WC run on orthorhombic In₃Te (No. 62) finished: density of states within about 0.4 eV of the Fermi energy = 0.371 states/eV per atom
r2SCAN+rVV10 run on orthorhombic Ga₆Mn₅ (001) (No. 71), thickness t = 11.8 Å finished: net spin moment = 1.58 μ_B/atom
GGA-PBEsol run on tetragonal SiTiZr (001) (No. 139), thickness t = 7.3 Å finished: density of states within about 0.2 eV of the Fermi energy = 1.200 states/eV per atom
SCAN+rVV10 run on monoclinic PbSn₄Te₅ (No. 12), Sb_Sn (site 2 of 2), sublattice concentration 1/12 finished: theoretical energy separation between the highest filled and lowest empty states = 0.000 eV